{"compound": "La2Ag3CuSn4", "space_group": "P-4m2", "system": "neutral Sn-on-Ag antisite (4-fold site), 30-atom cell", "method": "hybrid DFT (HSE06)", "electronic density of states near the Fermi level (within about 0.4 eV) [states/eV per atom]": 0.268}
{"compound": "Ca2Au3Sn2", "space_group": "C2/m", "system": "neutral Sn-on-Au antisite (11-fold site), 42-atom cell", "method": "DFT (r2SCAN)", "electronic density of states near the Fermi level (within about 0.4 eV) [states/eV per atom]": 0.291}
{"compound": "Ti2W", "space_group": "P-3m1", "system": "neutral Ti-on-W antisite, 27-atom cell", "method": "DFT (r2SCAN)", "electronic density of states near the Fermi level (within about 0.4 eV) [states/eV per atom]": 1.333}
{"compound": "3R-NbSe2", "space_group": "R3m", "system": "Ta(Nb), 25% Ta", "method": "optB86b-vdW", "remark": "doubtful: the cells may differ in a second way, such as a distortion that only some of them made, so their differences needn't come from the stated change", "electronic density of states near the Fermi level (within about 0.4 eV) [states/eV per atom]": 0.705}
{"compound": "HfNi4Al3", "space_group": "P4/mmm", "method": "DFT (PBEsol)", "electronic density of states near the Fermi level (within about 0.4 eV) [states/eV per atom]": 0.531}
{"compound": "Ti3Ta2Nb2Ru7", "space_group": "Pm", "method": "DFT (PBEsol)", "electronic density of states near the Fermi level (within about 0.4 eV) [states/eV per atom]": 0.605}
{"compound": "Fe7Ga3", "space_group": "P-1", "system": "Zn(Ga) (next to 12 Fe), 1 in 9", "method": "DFT (r2SCAN)", "remark": "doubtful: it relaxed to a cell whose proportions differ from the given one's by over 8%", "electronic density of states near the Fermi level (within about 0.4 eV) [states/eV per atom]": 0.490, "spin polarization near the Fermi level [%]": -36.19, "total magnetic moment per cell [μ_B]": 52.93, "maximum atom-resolved spin moment [μ_B]": 2.714}
{"compound": "MoCu5", "space_group": "R-3c", "system": "neutral V(Cu) (next to 10 Cu and 2 Mo), 36-atom cell", "method": "DFT (PBEsol)", "electronic density of states near the Fermi level (within about 0.4 eV) [states/eV per atom]": 0.791}
{"compound": "TiRh2", "space_group": "Pnma", "method": "r2SCAN-L", "electronic density of states near the Fermi level (within about 0.4 eV) [states/eV per atom]": 0.602}
{"compound": "Co6Ni7Cu", "space_group": "P3m1", "method": "r2SCAN+rVV10", "electronic density of states near the Fermi level (within about 0.4 eV) [states/eV per atom]": 0.901, "spin polarization near the Fermi level [%]": -69.01, "maximum atom-resolved spin moment [μ_B]": 1.980}
{"compound": "Mn6CN2", "space_group": "P-31m", "system": "neutral N(i), 27-atom cell", "method": "OFR2", "electronic density of states near the Fermi level (within about 0.4 eV) [states/eV per atom]": 0.591, "spin polarization near the Fermi level [%]": -4.42, "total magnetic moment per cell [μ_B]": 39.12, "maximum atom-resolved spin moment [μ_B]": 2.377}
{"compound": "Hf2ZrRu3Ge2Si", "space_group": "Amm2", "method": "hybrid DFT (HSE06)", "electronic density of states near the Fermi level (within about 0.4 eV) [states/eV per atom]": 0.313}